Q: What does optB88-vdW//rev-vdW-DF2 give for CH3NH2* → CH2NH2* + H* on Ru(10-15) (remark: not checked against measurements)?
A: The reaction energy (each species adsorbed separately) is -0.38 eV.

Task: estimate the RPBE//rev-vdW-DF2 result for conversion of surface-bound cyclo[C(CHCH2)CHCHCHCH] to cyclo[C(CHCH)CHCHCHCH] by O adatoms, with OH* as co-product, on Rh(211) (remark: not checked against measurements).
Answer: reaction energy (each species adsorbed separately) 0.40 eV

Q: What does optB88-vdW//rev-vdW-DF2 give for the reaction Ti(N(CH3)2)2(NH3)Cl2* → Ti(N(CH3)2)2Cl2* + NH3* on N/Ti-terminated TiN(100) (remark: this method puts whole depositions too far uphill)?
A: The reaction energy (each species adsorbed separately) is 0.06 eV.

Q: What does RPBE//r2SCAN+rVV10 give for the reaction O-SiPh(OMe)2* + H → O-SiPh(OMe)* + MeOH (ligand's removal by a hydrogen atom; following O-H* + SiPh(OMe)3 → O-SiPh(OMe)2* + MeOH; the grafted Si is bonded to one O of the surface) on SiO2(101) surface (α-cristobalite) bearing 4.9 OH/nm² as single silanols (cell cross-section 1.63 nm² parallel to the surface) (remark: not checked against measurements)?
A: The reaction energy (from the separated reactants to the separated products) is 0.61 eV.

Q: What does RPBE//rev-vdW-DF2 give for NHNH* → NHN* + H* on Cu(111) (remark: not checked against measurements)?
A: The reaction energy (each species adsorbed separately) is 0.18 eV.

Task: estimate the rev-vdW-DF2//r2SCAN+rVV10 result for the reaction Ru(chd)(CO)3 → Ru(chd)(CO)2* + CO (Ru(chd)(CO)3 = tricarbonyl(1,3-cyclohexadiene)ruthenium) on a-Ta2O5 (4.7 OH/nm²) (cell footprint 1.27 nm²) (remark: not checked against measurements; one patch of a glass that a learned potential made; the slab has a lower form).
Answer: reaction energy (from the separated reactants to the adsorbed products) 0.42 eV, reaction energy (from the separated reactants to the separated products) 0.56 eV and desorption energy of the gaseous product 0.14 eV

Q: What does r2SCAN+rVV10//rev-vdW-DF2 give for the bond scission of adsorbed Si3H8 that gives SiH3SiH2* and SiH3* on Si-terminated MoSi2(112) with the tetragonal crystal structure (remark: not checked against measurements)?
A: The reaction energy (each species adsorbed separately) is -1.47 eV.

Task: estimate the optB88-vdW//rev-vdW-DF2 result for SiBrN(CH3)2* dissociation to N(CH3)2* + SiBr* on TaSi2(10-12)-Si (remark: not checked against measurements).
Answer: reaction energy (each species adsorbed separately) -0.21 eV